Crystal & Case & Method & Remark & Result \\
\hline
clean Mo(110) & surface Mo atom (bonded to 10 Mo, and to C of the adsorbate; 0.1 Å above the adsorbate-free surface's top heavy atom) beside intact adsorbed HCHO, adsorbed at a surface density of 0.89 × 10¹⁴ per cm² & PBEsol ΔSCF on r2SCAN+rVV10 geometries & - & Mo 3d5/2 core-level binding energy (CLBE, Fermi-level reference, aligned to one measured peak) 227.76 eV; molybdenum 3d5/2 core-electron binding energy shift (ΔCEBE) from the same level in the substrate -0.14 eV \\
amorphous SiO2 surface at a coverage of 4.1 F atoms per nm² & Mo atom (in C8H24MoN4; bonded to 4 N, and to 2 O of the surface) of reacted Mo(NMe2)4 (inserted into a surface Si-O bond), adsorbed at a surface density of 0.69 × 10¹⁴ per cm² & PBEsol ΔSCF on r2SCAN+rVV10 geometries & its lab check passed, but had no case like this; one small patch, and a learned potential made the glass; the surface is metastable, as it has a lower form; its calibration, in a metal, may not carry over; other products may be lower; less sure for a transition metal in a compound & Mo 3d5/2 core ionization energy (relative to the vacuum level of the surface with no adsorbate, calibrated using one experimental peak) 233.85 eV \\
hydroxylated anatase TiO2(001) at a terminal OH coverage of 4.7 nm⁻² & Mo atom (bonded to 6 F, and to O of the surface) of intact adsorbed MoF6, adsorbed at a surface density of 0.78 × 10¹⁴ per cm² & HSE06 ΔSCF on r2SCAN+rVV10 geometries & its lab check passed, but had no case like this; the real surface's full reconstruction is left out; its calibration, in a metal, may not carry over; at best metastable, as a reacted form is lower; less sure, as electrons probably drifted into a level that the hole pulls down; functionals disagree widely; less sure for a transition metal in a compound & Mo 3d5/2 core ionization energy (relative to the vacuum level of the surface with no adsorbate, calibrated using one experimental peak) 241.60 eV \\
a-Al2O3 between two Mo(110) contacts (6.2 extra O/nm²) & Mo atom (bonded to 1 H at 1.85 Å and 10 Mo at 2.62 to 3.16 Å; bonded to the added H; 2.0 Å into the electrode from the electrode's outer plane) at interstitial H (3.3 Å into the electrode from the electrode's outer plane) in a stack & LAK ΔSCF on r2SCAN geometries & atoms' shifts narrowly missed their lab check; one small model of the interface; the stack has a lower, rebuilt form & Mo 3d5/2 XPS peak position in binding energy (EF = 0, calibrated to one measured peak) 228.14 eV; shift in the molybdenum 3d binding energy from its average in the interior of the electrode in the structure without the defect 0.02 eV \\
bromine-passivated Si(100)-2×1 surface with a single Br on every dimer atom & Mo atom (in Cl2MoO2; bonded to 2 O and 2 Cl, and to Br of the surface) of reacted MoO2Cl2 (turned into BrCl2MoO2 (with Br from the slab, on Si)), adsorbed at a surface density of 0.85 × 10¹⁴ per cm² & r2SCAN ΔSCF on r2SCAN+rVV10 geometries & its lab check passed, but had no case like this; its calibration, in a metal, may not carry over; other products may be lower; less sure, as electrons probably drifted into a level that the hole pulls down; functionals disagree widely; less sure for a transition metal in a compound & Mo 3d5/2 core ionization energy (relative to the vacuum level of the surface with no adsorbate, calibrated using one experimental peak) 236.63 eV \\
bare Si0.5Ge0.5(100) in the p(2×2) buckled-dimer reconstruction & Mo atom (bonded to 2 O and 2 Cl, and to Ge of the surface) of intact adsorbed MoO2Cl2, adsorbed at a surface density of 0.82 × 10¹⁴ per cm² & HSE06 ΔSCF on r2SCAN+rVV10 geometries & its lab check passed, but had no case like this; one random arrangement of the alloy; its calibration, in a metal, may not carry over; at best metastable, as a reacted form is lower; less sure, as electrons probably drifted into a level that the hole pulls down; less sure for a transition metal in a compound & Mo 3d5/2 core ionization energy (relative to the vacuum level of the surface with no adsorbate, calibrated using one experimental peak) 235.99 eV \\
(2×2) phase of fcc-site O on Ir(111) at 1/4 ML coverage & Mo atom (in Cl3MoO; bonded to O and 3 Cl, and to O of the surface) of reacted MoOCl4 (split into Cl3MoO (on Ir and O) and Cl (on Ir)), adsorbed at a surface density of 0.98 × 10¹⁴ per cm² & RPBE ΔSCF on r2SCAN+rVV10 geometries & its lab check passed, but had no case like this; its calibration, in a metal, may not carry over; other products may be lower; less sure for a transition metal in a compound & Mo 3d5/2 core-level binding energy (CLBE, Fermi-level reference, aligned to one measured peak) 229.78 eV \\
clean Rh(111) & Mo atom (bonded to O and 4 Cl, and to Rh of the surface) of intact adsorbed MoOCl4, adsorbed at a surface density of 1.01 × 10¹⁴ per cm² & RPBE ΔSCF on r2SCAN+rVV10 geometries & its lab check passed, but had no case like this; its calibration, in a metal, may not carry over; at best metastable, as a reacted form is lower; less sure for a transition metal in a compound & Mo 3d5/2 core-level binding energy (CLBE, Fermi-level reference, aligned to one measured peak) 229.03 eV \\